DFT results

Formula; Space group; System; Method; Height h above the ideal (unrelaxed) terrace [Å]; Minimum Sn-Cu distance [Å]
Cu; No. 225; solute Sn on the (111) surface, unreconstructed (332) vicinal face, close-packed B ledges with triangular microfacets, 11.7 Å terraces, Sn(ad) in an hcp hollow on the terrace, one per 7.6 Å of ledge; PBEsol; 2.03; 2.54